Calculated properties

Crystal	Symmetry	Case	Method	Remark	Calculated smallest valence-to-conduction band gap at the same k-point [eV]	experimental value
Ba$_{3}$Mg$_{2}$As$_{4}$	C2/m, No. 12	(010)-oriented surface, 9.1 Å thick layer	hybrid DFT (HSE06)	-	0.748	-
beta-Ca$_{3}$N$_{2}$	-	-	sX-LDA	-	1.334	Ca3N2 (α, anti-bixbyite, Ia-3): band gap 1.55 eV
HfPtSe$_{3}$Te	C2/m, No. 12	2D sheet, 1L	HSE06+D3(BJ)	doubtful	0.874	-
ordered AlP$_{0.25}$As$_{0.25}$Sb$_{0.5}$	Cm, No. 8	(010)-oriented surface, 10.4 Å thick layer	HSEsol	-	1.396	-